Relaxed structures from a DFT study of interstitial H near the interface of HfO2 on Ge(001)

They can include metastable forms and reference structures, such as a clean host or a free molecule. Learned potentials proposed many of the starting structures, and made any amorphous part.

A periodic cell (Ge88H5Hf37O86, charge -1), relaxed in r2SCAN:
216
Lattice="11.3521 0 0 0 11.3521 0 -0.0988 -0.4446 27.7928" pbc="T T T"
Ge 0.326 2.401 0.473
Ge 8.141 5.482 0.533
Ge 5.858 7.917 0.498
Ge 11.122 8.698 0.471
Ge 2.635 0.015 0.623
Ge 5.096 3.19 0.632
Ge 3.274 4.946 0.629
Ge 8.825 11.204 0.7
Ge 9.821 6.973 1.685
Ge 7.081 9.744 1.717
Ge 4.194 1.341 1.929
Ge 1.442 4.045 1.94
Ge 4.181 6.853 1.914
Ge 6.913 4.048 2.026
Ge 1.304 9.854 1.99
Ge 10.085 1.354 2.08
Ge 11.284 5.565 3.163
Ge 8.483 8.374 3.247
Ge 5.664 11.194 3.193
Ge 8.481 2.712 3.348
Ge 2.779 8.373 3.27
Ge 2.77 2.638 3.445
Ge 5.623 5.566 3.441
Ge 0.015 11.225 3.521
Ge 7.064 1.234 4.692
Ge 9.901 4.194 4.707
Ge 1.35 6.943 4.664
Ge 4.237 9.811 4.678
Ge 4.198 4.109 4.789
Ge 7.075 7.015 4.758
Ge 9.864 9.771 4.758
Ge 1.416 1.282 4.913
Ge 5.664 2.685 6.132
Ge 2.77 5.559 6.126
Ge 11.318 8.359 6.128
Ge 8.468 11.223 6.144
Ge 11.302 2.764 6.177
Ge 8.498 5.602 6.163
Ge 5.647 8.429 6.15
Ge 2.871 11.2 6.219
Ge 7.061 4.148 7.542
Ge 4.185 6.996 7.527
Ge 4.285 1.307 7.615
Ge 9.868 1.321 7.561
Ge 1.385 4.173 7.582
Ge 9.915 6.998 7.61
Ge 1.383 9.777 7.561
Ge 7.074 9.847 7.578
Ge 11.311 -0.115 8.943
Ge 5.611 5.577 8.934
Ge 5.703 -0.105 9.026
Ge 2.827 2.758 8.976
Ge 8.488 2.772 8.986
Ge -0.008 5.583 9.008
Ge 2.789 8.376 8.992
Ge 8.516 8.477 9.002
Ge 1.417 1.28 10.322
Ge 7.038 7.037 10.303
Ge 7.123 1.346 10.433
Ge 4.212 4.2 10.429
Ge 9.945 4.158 10.413
Ge 4.23 9.816 10.352
Ge 1.363 7 10.46
Ge 9.972 9.848 10.486
Ge 2.757 -0.183 11.731
Ge 8.512 5.71 11.687
Ge 0.049 2.685 11.78
Ge 5.635 2.743 11.792
Ge 5.593 8.381 11.771
Ge 8.6 0.001 11.895
Ge 2.752 5.593 11.893
Ge 0.1 8.505 11.956
Ge 7.15 4.211 13.025
Ge 4.077 1.349 13.096
Ge 7.003 9.949 13.071
Ge 1.289 4.158 13.282
Ge 4.072 7.107 13.308
Ge 9.908 7.058 13.26
Ge 10.008 1.458 13.404
Ge 1.214 10.217 13.408
Ge 5.809 5.746 14.286
Ge 5.464 -0.096 14.425
Ge 8.958 3.416 14.445
Ge 10.745 5.13 14.468
Ge 8.217 8.419 14.49
Ge 2.659 2.622 14.649
Ge 2.997 8.975 14.63
O 6.801 7.266 14.694
O 4.34 10.109 15.269
H 6.271 0.588 15.544
Ge 11.27 0.839 15.48
O 1.631 1.498 15.724
O 3.858 3.241 15.713
H 11.195 5.363 15.898
O 5.865 5.292 16.013
O 8.423 3.135 16.098
O 8.072 8.877 16.226
O 11.124 10.636 16.216
O 3.026 5.785 16.251
O 2.584 8.552 16.274
H 10.563 1.835 16.513
O 8.504 6.009 16.669
Hf 6.658 7.18 16.829
O -0.008 7.917 17.045
O 5.041 8.146 17.195
Hf 4.065 4.507 17.342
O 4.379 0.655 17.447
Hf 7.466 4.24 17.444
Hf 1.872 6.938 17.408
O 8.125 0.577 17.502
O 5.763 3.098 17.551
Hf 4.12 9.873 17.582
O 2.168 10.665 17.65
O 2.377 3.323 17.938
O 0.319 5.64 17.869
Hf 2.47 1.273 17.994
Hf 0.349 9.723 17.973
Hf 6.279 1.219 18.07
Hf 8.185 9.903 18.104
Hf 9.886 6.743 18.164
O 6.195 10.372 18.204
O 5.875 5.698 18.343
O 7.691 7.79 18.512
Hf 9.771 1.586 18.579
O 0.549 1.278 18.724
O 9.972 10.89 18.673
O 2.888 5.654 18.811
O 8.045 2.752 18.922
O 10.502 3.526 18.913
O 8.341 5.295 18.941
O 1.929 8.337 18.898
O 9.995 8.613 19.032
Hf 1.026 4.232 19.157
O 4.076 9.908 19.613
Hf 6.832 6.51 19.912
O 5.842 0.984 19.978
O 2.898 1.089 19.964
O 4.271 3.71 20.018
O 0.634 10.268 20.035
O 10.279 6.121 20.083
O 7.929 10.231 20.151
Hf 9.159 4.138 20.423
O 6.029 8.221 20.535
O 10.067 1.494 20.662
Hf 2.473 9.135 20.721
Hf 9.862 9.925 20.702
Hf 5.875 10.285 20.705
O 1.24 2.915 20.762
Hf 3.437 5.42 20.811
Hf 0.905 0.907 20.875
O 1.334 5.411 20.89
Hf 4.472 2.061 21.047
O 7.914 5.543 21.309
O 3.373 7.379 21.276
O 5.405 5.803 21.437
O 9.435 8.33 21.85
O 10.506 4.352 21.922
Hf 10.914 6.608 21.928
O 8.113 3.123 21.97
O 0.811 8.286 21.974
O 4.169 9.583 22.058
O 1.943 10.835 22.077
O 10.742 10.958 22.261
O 5.351 0.357 22.356
Hf 5.135 7.787 22.388
Hf 1.019 3.927 22.533
O 8.098 0.342 22.563
O 3.16 1.782 22.551
O 3.056 4.46 22.583
Hf 9.454 1.707 22.695
O 5.347 3.159 22.682
Hf 6.802 4.55 22.694
O 6.713 9.284 22.736
O 0.311 1.93 23.069
Hf 3.57 -0.132 23.375
O 9.527 6.388 23.441
O 6.731 6.749 23.351
Hf 0.595 9.729 23.397
O 0.777 5.811 23.468
Hf 8.346 8.149 23.657
Hf 6.715 -0.205 23.911
Hf 3.755 3.255 24.046
O 2.445 9.662 24.222
O 4.558 7.475 24.309
O 9.497 3.354 24.42
O 10.328 8.923 24.399
O 1.67 3.623 24.585
O 7.265 4.648 24.634
O 9.625 0.903 24.678
O 4.903 10.449 24.736
O 2.879 1.348 24.933
O 8.016 9.864 24.904
O 6.969 1.516 25.012
Hf 0.892 1.655 25.046
O 4.699 4.736 25.001
O 0.393 -0.327 25.088
Hf 9.249 5.336 25.099
Hf 6.008 6.284 25.277
Hf 1.391 5.675 25.419
O 8.063 7.012 25.486
Hf 3.618 8.801 25.602
Hf 9.807 10.473 25.6
Hf 8.579 2.237 25.825
O 2.174 7.428 25.818
O 10.939 5.672 26.114
O 10.985 2.288 26.628
O 5.221 7.796 26.656
O 8.579 4.075 26.939
O 2.44 4.734 26.885
O 8.651 0.416 27.027
H 5.476 2.341 27.023
H 0.395 7.891 26.977
O 3.292 9.912 27.242
O 1.45 0.788 27.624
O 6.671 6.013 27.612
O 9.918 9.616 27.603

A periodic cell (Ge88H5Hf37O86, charge -1), relaxed in r2SCAN:
216
Lattice="11.3521 0 0 0 11.3521 0 -0.0988 -0.4446 27.7928" pbc="T T T"
Ge 11.062 8.852 0.387
Ge 0.403 2.487 0.473
Ge 8.182 5.545 0.511
Ge 5.874 7.976 0.478
Ge 8.733 0.041 0.64
Ge 2.702 0.065 0.588
Ge 5.143 3.262 0.65
Ge 3.337 5.038 0.649
Ge 9.838 7.069 1.641
Ge 7.085 9.827 1.695
Ge 4.228 1.402 1.925
Ge 1.492 4.124 1.94
Ge 4.227 6.924 1.944
Ge 1.303 9.926 1.928
Ge 10.098 1.438 2.032
Ge 6.957 4.131 2.035
Ge 11.301 5.643 3.134
Ge 2.774 8.439 3.245
Ge 8.493 8.444 3.222
Ge 5.676 11.245 3.196
Ge 8.512 2.777 3.346
Ge 2.802 2.703 3.441
Ge 5.657 5.625 3.462
Ge 0.011 11.287 3.476
Ge 7.091 1.28 4.688
Ge 9.92 4.266 4.696
Ge 1.363 6.998 4.654
Ge 9.878 9.824 4.742
Ge 4.233 9.867 4.668
Ge 4.227 4.157 4.801
Ge 7.101 7.083 4.761
Ge 1.417 1.339 4.883
Ge 5.688 2.719 6.136
Ge 2.776 5.599 6.125
Ge 11.324 8.404 6.122
Ge 5.644 8.478 6.145
Ge 11.306 2.813 6.164
Ge 8.515 5.658 6.166
Ge 2.864 11.249 6.203
Ge 8.475 11.249 6.153
Ge 7.095 4.174 7.54
Ge 4.202 7.026 7.527
Ge 4.292 1.331 7.607
Ge 9.886 1.349 7.555
Ge 1.388 4.206 7.584
Ge 9.931 7.043 7.621
Ge 1.393 9.814 7.556
Ge 7.073 9.864 7.599
Ge -0.033 -0.093 8.949
Ge 5.628 5.594 8.921
Ge 5.699 -0.079 9.04
Ge 2.832 2.776 8.967
Ge 8.505 2.779 8.991
Ge -0.017 5.601 9.019
Ge 2.79 8.404 8.99
Ge 8.512 8.481 9.039
Ge 1.394 1.325 10.334
Ge 7.061 6.993 10.34
Ge 7.088 1.397 10.441
Ge 4.218 4.216 10.398
Ge 9.935 4.179 10.431
Ge 4.226 9.826 10.371
Ge 1.353 7.033 10.46
Ge 9.929 9.93 10.507
Ge 2.791 -0.103 11.74
Ge 0.038 2.717 11.81
Ge 5.688 2.859 11.812
Ge 8.403 5.54 11.782
Ge 2.78 5.603 11.848
Ge 5.63 8.376 11.759
Ge 8.573 0.101 11.947
Ge -0.033 8.447 11.933
Ge 4.204 1.357 13.09
Ge 7.064 9.9 13.074
Ge 9.83 6.951 13.241
Ge 7.432 3.813 13.28
Ge 1.399 4.146 13.269
Ge 4.277 6.91 13.262
Ge 1.516 9.821 13.291
Ge 10.142 1.403 13.484
Ge 6.017 5.512 14.257
Ge 5.491 -0.2 14.411
Ge 10.991 5.266 14.519
Ge 8.202 8.324 14.521
Ge 2.691 2.492 14.631
Ge 3.212 8.654 14.632
O 6.796 7.163 14.675
Ge 0.353 -0.004 14.834
O 4.337 10 15.211
Ge 10.075 3.127 15.286
O 1.657 1.179 15.451
H 6.272 0.466 15.558
H 0.347 5.967 15.657
O 5.868 5.167 16.007
H 11.293 2.676 16.143
O 3.532 2.861 16.101
O 2.534 8.449 16.223
O 7.994 8.774 16.238
O 10.928 10.758 16.27
O 2.994 5.652 16.37
O 8.862 2.94 16.579
O 8.453 5.894 16.677
Hf 6.549 7.08 16.819
O 11.278 7.915 17.055
O 4.943 8.068 17.12
O 4.275 0.517 17.311
O 7.998 0.482 17.442
Hf 1.764 6.885 17.429
O 5.766 3.007 17.492
Hf 7.475 4.162 17.457
Hf 3.952 4.395 17.534
Hf 3.976 9.79 17.541
O 2.041 10.624 17.577
Hf 2.373 1.296 17.682
Hf 6.144 1.079 17.941
O 0.189 5.631 17.925
Hf 0.19 9.722 18.021
O 2.161 3.318 18.081
Hf 8.116 9.81 18.126
Hf 9.773 6.731 18.212
O 6.056 10.251 18.194
Hf 9.655 1.593 18.428
O 5.767 5.617 18.352
O 0.455 1.213 18.549
O 7.568 7.678 18.503
O 9.809 10.921 18.744
O 2.74 5.662 18.889
O 1.804 8.308 18.901
O 9.8 8.641 18.898
O 7.973 2.674 19.042
O 10.409 3.471 19.004
O 8.256 5.222 18.973
Hf 0.861 4.254 19.274
O 3.916 9.855 19.561
O 2.84 1.116 19.727
O 5.696 0.948 19.842
O 4.202 3.756 19.846
Hf 6.726 6.414 19.918
O 0.492 10.215 20.061
O 7.724 10.188 20.105
O 10.158 6.147 20.185
Hf 8.997 3.992 20.477
O 5.929 8.147 20.495
Hf 0.945 0.863 20.627
O 10.057 1.335 20.585
Hf 5.716 10.225 20.559
Hf 2.376 9.093 20.737
O 1.231 2.876 20.818
Hf 3.354 5.427 20.838
Hf 4.378 2.074 20.863
Hf 9.585 10.379 20.883
O 1.188 5.442 21.001
O 7.78 5.404 21.336
O 3.305 7.354 21.318
O 5.314 5.777 21.471
O 10.41 3.884 21.908
Hf 10.942 6.757 21.919
O 9.521 8.578 21.89
O 4.144 9.541 22.025
O 1.985 10.84 21.961
O 8.022 2.992 22.085
O 0.874 8.32 22.128
O 5.404 0.316 22.202
O 8.341 0.127 22.335
O 10.864 -0.151 22.358
Hf 5.132 7.755 22.389
O 3.188 1.744 22.462
O 5.302 3.131 22.461
O 2.997 4.392 22.524
Hf 0.967 3.888 22.617
Hf 9.649 1.805 22.706
O 6.719 9.218 22.697
Hf 6.722 4.478 22.78
Hf 3.625 -0.129 23.271
O 9.504 6.44 23.335
O 0.338 2.033 23.372
O 6.75 6.701 23.364
Hf 0.572 9.877 23.438
O 0.597 5.721 23.521
Hf 8.36 8.214 23.615
Hf 6.798 -0.171 23.7
Hf 3.83 3.197 23.944
O 4.58 7.488 24.319
O 2.412 9.877 24.29
O 9.571 3.417 24.432
O 10.306 9.056 24.429
O 9.258 0.983 24.596
O 4.979 10.425 24.602
O 6.698 1.639 24.715
O 1.845 3.692 24.655
O 7.392 4.534 24.733
O 4.912 4.724 24.693
O 3.089 1.397 24.905
O 7.946 9.889 24.868
Hf 9.377 5.39 25.047
O 0.265 -0.143 25.128
Hf 1.115 1.719 25.219
Hf 6.08 6.313 25.275
Hf 1.437 5.738 25.425
O 8.112 7.004 25.452
Hf 3.67 8.888 25.536
Hf 8.239 2.47 25.601
Hf 9.686 10.636 25.57
O 2.167 7.534 25.666
O 10.997 5.75 26.168
O 11.18 2.474 26.642
O 5.227 7.819 26.633
O 2.628 4.965 26.878
H 0.286 8.07 26.859
O 8.483 0.602 26.97
H 5.521 2.431 27.028
O 8.63 4.121 26.95
O 3.381 9.951 27.228
O 1.563 0.886 27.576
O 6.687 6.061 27.598
O 9.839 9.788 27.567

A periodic cell (Ge88H5Hf37O86, charge -1), relaxed in r2SCAN:
216
Lattice="11.3521 0 0 0 11.3521 0 -0.0988 -0.4446 27.7928" pbc="T T T"
Ge 11.06 8.841 0.397
Ge 0.37 2.495 0.468
Ge 8.178 5.536 0.517
Ge 5.872 7.968 0.497
Ge 2.688 0.076 0.58
Ge 8.721 0.036 0.654
Ge 5.137 3.261 0.652
Ge 3.33 5.033 0.674
Ge 9.827 7.064 1.64
Ge 7.067 9.828 1.697
Ge 4.214 1.405 1.918
Ge 1.464 4.133 1.93
Ge 1.292 9.935 1.925
Ge 10.082 1.44 2.041
Ge 6.945 4.13 2.04
Ge 4.216 6.926 1.953
Ge 11.285 5.649 3.129
Ge 2.763 8.449 3.236
Ge 8.48 8.448 3.201
Ge 5.661 11.248 3.188
Ge 8.499 2.781 3.348
Ge 2.774 2.711 3.411
Ge 5.645 5.628 3.463
Ge -0.006 11.288 3.473
Ge 1.345 7.01 4.641
Ge 7.071 1.286 4.678
Ge 9.907 4.275 4.693
Ge 7.091 7.098 4.745
Ge 9.851 9.824 4.728
Ge 4.22 9.874 4.66
Ge 4.192 4.162 4.777
Ge 1.398 1.361 4.861
Ge 8.462 -0.087 6.131
Ge 5.656 2.732 6.1
Ge 2.763 5.618 6.103
Ge 8.496 5.67 6.143
Ge 11.304 8.416 6.096
Ge 5.636 8.489 6.128
Ge 2.848 -0.072 6.164
Ge 11.296 2.827 6.155
Ge 9.861 1.367 7.534
Ge 7.045 4.198 7.493
Ge 4.179 7.052 7.506
Ge 1.365 9.861 7.497
Ge 4.276 1.345 7.585
Ge 1.38 4.234 7.575
Ge 9.919 7.045 7.596
Ge 7.052 9.89 7.58
Ge 11.299 -0.076 8.908
Ge 2.83 2.797 8.947
Ge 8.463 2.82 8.924
Ge 5.609 5.62 8.892
Ge 2.769 8.479 8.916
Ge 5.669 -0.062 9.028
Ge -0.02 5.631 9.015
Ge 8.505 8.503 8.99
Ge 1.385 1.336 10.288
Ge 7.034 7.04 10.293
Ge 7.096 1.401 10.393
Ge 4.216 4.244 10.391
Ge 9.902 4.183 10.381
Ge 1.351 7.133 10.394
Ge 4.188 9.851 10.368
Ge 9.925 9.926 10.461
Ge 2.754 -0.07 11.741
Ge -0.035 2.681 11.728
Ge 2.755 5.711 11.748
Ge 8.51 5.707 11.696
Ge 5.603 8.404 11.735
Ge 5.669 2.81 11.786
Ge 8.563 0.079 11.866
Ge -0.023 8.501 11.931
Ge 1.083 4.431 12.944
Ge 7.012 9.957 13.035
Ge 4.167 1.371 13.117
Ge 7.286 4.119 13.087
Ge 4.197 6.992 13.239
Ge 9.82 7.092 13.3
Ge 1.454 9.93 13.347
Ge 10.068 1.366 13.432
H 1.963 3.667 14.238
Ge 5.928 5.657 14.293
Ge 5.484 -0.159 14.404
Ge 10.728 5.195 14.435
Ge 8.165 8.464 14.543
Ge 9.114 3.321 14.57
Ge 3.179 8.747 14.631
O 6.774 7.251 14.7
Ge 2.769 2.391 14.874
Ge 0.274 0.071 14.961
O 4.361 10.032 15.238
H 6.272 0.522 15.541
O 1.523 1.263 15.642
H 0.026 5.41 15.79
O 5.938 5.175 16.003
O 2.606 8.421 16.237
O 8.698 3.023 16.274
O 7.955 8.831 16.28
O 3.592 2.694 16.361
O 3.051 5.56 16.43
O 10.882 10.782 16.395
O 8.506 5.941 16.676
Hf 6.6 7.101 16.847
O 0.036 7.888 17.036
O 4.978 8.048 17.188
O 4.353 0.486 17.416
Hf 1.855 6.867 17.443
O 8.099 0.462 17.511
Hf 7.505 4.164 17.453
O 5.813 3.009 17.555
Hf 4.032 9.78 17.58
O 2.096 10.607 17.588
Hf 3.99 4.346 17.664
Hf 2.446 1.278 17.812
O 0.277 5.6 17.885
Hf 6.235 1.082 18.003
Hf 0.261 9.682 18.08
O 2.173 3.307 18.205
Hf 9.858 6.682 18.172
Hf 8.176 9.783 18.183
O 6.119 10.247 18.258
O 5.825 5.599 18.371
Hf 9.749 1.505 18.541
O 7.6 7.684 18.537
O 0.508 1.15 18.638
O 9.864 8.575 18.842
O 1.862 8.279 18.93
O 9.858 10.857 18.901
O 8.051 2.67 18.977
O 10.465 3.434 18.976
O 8.326 5.224 18.963
O 2.797 5.657 18.955
Hf 0.875 4.289 19.339
O 3.95 9.842 19.596
O 2.903 1.093 19.831
O 5.777 0.955 19.901
O 4.267 3.732 19.912
Hf 6.779 6.417 19.929
O 0.6 10.181 20.101
O 10.284 6.067 20.16
O 7.754 10.137 20.169
Hf 9.067 3.997 20.46
O 5.956 8.134 20.523
O 10.079 1.356 20.64
Hf 5.746 10.212 20.586
Hf 0.99 0.839 20.717
Hf 2.419 9.074 20.776
O 1.254 2.861 20.857
Hf 3.407 5.408 20.901
Hf 4.455 2.058 20.955
Hf 9.577 10.365 20.993
O 1.258 5.433 21.069
O 7.868 5.43 21.331
O 3.351 7.333 21.368
O 5.379 5.756 21.493
O 10.455 3.914 21.924
Hf 10.978 6.71 21.948
O 9.543 8.536 21.915
O 8.057 2.996 22.041
O 2.022 10.819 22.025
O 4.184 9.534 22.06
O 5.433 0.313 22.244
O 0.9 8.285 22.161
O 10.908 -0.166 22.392
O 8.369 0.125 22.375
Hf 5.174 7.744 22.419
O 3.223 1.738 22.521
O 5.348 3.143 22.555
O 3.047 4.385 22.595
Hf 1.017 3.868 22.656
O 6.758 9.199 22.737
Hf 9.664 1.827 22.753
Hf 6.797 4.489 22.764
Hf 3.655 -0.138 23.323
O 0.353 2.021 23.4
O 9.532 6.41 23.368
O 6.772 6.68 23.393
O 0.627 5.7 23.549
Hf 0.609 9.844 23.474
Hf 8.386 8.176 23.663
Hf 6.814 -0.208 23.753
Hf 3.861 3.193 24.034
O 4.591 7.458 24.336
O 2.444 9.857 24.323
O 9.536 3.385 24.419
O 10.329 9.033 24.451
O 9.293 0.956 24.619
O 5.014 10.405 24.638
O 1.857 3.664 24.698
O 7.371 4.532 24.726
O 6.723 1.604 24.756
O 4.855 4.708 24.886
O 7.973 9.862 24.908
O 3.114 1.377 24.957
Hf 9.37 5.36 25.083
O 0.296 -0.173 25.151
Hf 1.132 1.693 25.259
Hf 6.072 6.283 25.312
Hf 1.443 5.721 25.457
O 8.135 6.981 25.483
Hf 8.262 2.414 25.648
Hf 3.679 8.853 25.571
Hf 9.717 10.612 25.598
O 2.171 7.521 25.692
O 10.995 5.721 26.185
O 11.133 2.446 26.625
O 5.237 7.813 26.648
O 8.621 4.109 26.946
O 2.591 4.955 26.916
H 0.262 8.065 26.858
O 8.491 0.598 26.977
H 5.508 2.444 27.025
O 3.37 9.948 27.233
O 1.552 0.908 27.562
O 6.683 6.054 27.605
O 9.836 9.786 27.588

A periodic cell (Ge88H5Hf37O86, net moment 1 μB), relaxed in r2SCAN:
216
Lattice="11.3521 0 0 0 11.3521 0 -0.0988 -0.4446 27.7928" pbc="T T T"
Ge 11.072 8.755 0.436
Ge 0.328 2.433 0.466
Ge 8.13 5.502 0.539
Ge 5.845 7.939 0.512
Ge 2.643 0.048 0.609
Ge 5.095 3.207 0.641
Ge 3.28 4.969 0.64
Ge 8.763 11.281 0.684
Ge 9.804 7.005 1.668
Ge 7.062 9.773 1.713
Ge 4.185 1.363 1.936
Ge 1.439 4.067 1.937
Ge 4.174 6.869 1.927
Ge 6.907 4.066 2.035
Ge 1.285 9.876 1.954
Ge 10.069 1.382 2.064
Ge 11.267 5.582 3.145
Ge 8.464 8.393 3.235
Ge 5.643 11.203 3.192
Ge 2.75 8.386 3.253
Ge 2.753 2.654 3.443
Ge 8.47 2.722 3.351
Ge 5.608 5.574 3.448
Ge 11.336 11.231 3.496
Ge 7.048 1.233 4.688
Ge 9.889 4.205 4.696
Ge 1.33 6.948 4.651
Ge 7.061 7.028 4.746
Ge 4.21 9.816 4.663
Ge 4.182 4.114 4.792
Ge 9.841 9.775 4.751
Ge 1.387 1.286 4.885
Ge 5.644 2.677 6.126
Ge 2.743 5.558 6.124
Ge 8.479 5.604 6.146
Ge 5.618 8.428 6.136
Ge 11.292 8.351 6.117
Ge 8.435 11.209 6.149
Ge 11.282 2.762 6.167
Ge 2.834 11.199 6.191
Ge 9.855 1.303 7.54
Ge 7.054 4.139 7.516
Ge 4.173 6.988 7.516
Ge 1.362 9.767 7.534
Ge 4.24 1.295 7.586
Ge 1.365 4.163 7.582
Ge 9.896 6.981 7.597
Ge 7.03 9.825 7.586
Ge 5.598 5.555 8.918
Ge 11.286 11.203 8.931
Ge 5.627 -0.12 9.015
Ge 2.801 2.732 8.983
Ge 8.479 2.758 8.96
Ge 11.308 5.556 9.016
Ge 2.763 8.37 8.976
Ge 8.484 8.433 8.997
Ge 1.351 1.271 10.315
Ge 7.028 6.974 10.306
Ge 7.064 1.344 10.351
Ge 9.931 4.106 10.42
Ge 4.2 4.189 10.412
Ge 1.348 6.99 10.431
Ge 4.168 9.795 10.373
Ge 9.907 9.839 10.458
Ge 8.483 5.613 11.726
Ge 5.598 8.36 11.75
Ge 2.7 -0.153 11.775
Ge 8.526 0.033 11.813
Ge -0.015 2.603 11.842
Ge 5.649 2.741 11.781
Ge 2.725 5.562 11.874
Ge -0.002 8.417 11.927
Ge 7.041 9.889 13.014
Ge 4.132 1.322 13.075
Ge 7.219 4.07 13.118
Ge 4.162 6.999 13.241
Ge 1.312 4.102 13.264
Ge 9.868 6.955 13.28
Ge 10.001 1.216 13.435
Ge 1.275 9.966 13.399
Ge 5.926 5.715 14.327
Ge 5.529 -0.147 14.369
Ge 10.805 5.069 14.494
Ge 8.332 8.477 14.499
Ge 2.835 2.701 14.608
Ge 9.099 3.254 14.562
Ge 3.129 8.82 14.606
O 6.854 7.264 14.682
Ge 10.459 10.4 14.883
O 4.381 10.06 15.188
H 1.52 0.802 15.342
H 6.31 0.566 15.485
O 4.063 3.36 15.59
O 1.857 1.609 15.757
H 11.247 5.34 15.92
O 5.947 5.304 16.051
O 3.091 5.75 16.242
O 2.675 8.495 16.235
O 8.068 8.852 16.237
O 8.676 3.066 16.26
O 10.739 10.758 16.586
O 8.552 5.992 16.682
Hf 6.702 7.206 16.835
O 0.126 7.903 16.971
O 5.023 8.067 17.219
Hf 4.162 4.497 17.345
O 4.368 0.682 17.394
Hf 1.937 6.9 17.398
O 2.156 10.66 17.444
O 5.865 3.066 17.495
Hf 7.561 4.237 17.491
Hf 4.166 9.85 17.483
O 8.229 0.578 17.57
O 6.203 10.378 17.848
O 2.458 3.283 17.869
O 0.37 5.643 17.905
Hf 2.478 1.231 17.96
Hf 6.286 1.155 18.006
Hf 9.932 6.772 18.141
Hf 0.405 9.665 18.066
Hf 8.284 9.917 18.128
O 5.934 5.649 18.379
O 7.677 7.794 18.537
O 0.519 1.307 18.687
Hf 9.774 1.606 18.651
O 9.94 8.742 18.694
O 2.943 5.62 18.79
O 10.538 3.581 18.917
O 1.948 8.291 18.895
O 8.079 2.78 19.004
O 8.416 5.31 18.977
Hf 1.094 4.175 19.123
O 9.827 11.036 19.303
O 4.05 9.896 19.532
O 5.778 0.932 19.901
O 2.913 1.097 19.941
Hf 6.867 6.514 19.926
O 0.928 10.327 19.94
O 4.315 3.714 19.968
O 10.29 6.353 20.102
O 7.599 10.162 20.057
Hf 9.2 4.117 20.464
O 5.966 8.189 20.558
Hf 2.466 9.131 20.724
Hf 5.686 10.268 20.701
Hf 0.898 0.879 20.806
O 10.085 1.818 20.763
O 1.278 2.903 20.781
O 1.357 5.401 20.847
Hf 3.465 5.426 20.786
Hf 4.479 2.076 20.999
Hf 9.266 10.33 21.161
O 7.942 5.54 21.338
O 3.379 7.355 21.305
O 5.427 5.792 21.468
O 10.535 4.441 21.95
Hf 10.939 6.69 21.938
O 9.406 8.498 21.937
O 8.125 3.138 22.048
O 0.858 8.345 22.023
O 4.143 9.575 22.069
O 1.974 10.891 22.099
O 10.844 -0.2 22.215
O 5.384 0.355 22.331
O 8.253 0.228 22.415
Hf 5.133 7.751 22.401
Hf 1.068 3.977 22.526
O 3.205 1.8 22.55
O 5.382 3.165 22.64
O 3.102 4.463 22.552
Hf 6.809 4.572 22.719
Hf 9.559 1.868 22.779
O 6.734 9.278 22.756
O 0.297 2.079 23.221
Hf 3.584 -0.084 23.383
O 6.74 6.75 23.398
Hf 0.609 9.836 23.383
O 0.836 5.858 23.46
O 9.562 6.457 23.471
Hf 8.338 8.161 23.729
Hf 6.716 -0.223 23.884
Hf 3.821 3.267 24.023
O 4.558 7.491 24.336
O 2.426 9.768 24.289
O 9.486 3.37 24.439
O 10.338 9.034 24.41
O 9.409 0.914 24.645
O 1.774 3.688 24.596
O 7.295 4.636 24.68
O 4.961 10.462 24.706
O 6.836 1.57 24.892
O 7.992 9.881 24.942
O 2.992 1.394 24.954
O 4.742 4.755 24.989
O 0.334 -0.172 25.053
Hf 1.015 1.749 25.13
Hf 9.279 5.362 25.113
Hf 6.015 6.293 25.315
Hf 1.43 5.717 25.413
O 8.088 7.011 25.535
Hf 3.621 8.826 25.608
Hf 9.788 10.558 25.606
Hf 8.407 2.299 25.773
O 2.177 7.482 25.842
O 10.976 5.679 26.109
O 11.03 2.351 26.622
O 5.219 7.821 26.671
O 2.473 4.792 26.895
H 0.293 7.954 26.914
O 8.562 0.514 27.023
H 5.477 2.356 27.032
O 8.577 4.092 26.954
O 3.34 9.955 27.248
O 1.477 0.837 27.596
O 6.648 6.025 27.626
O 9.877 9.704 27.6
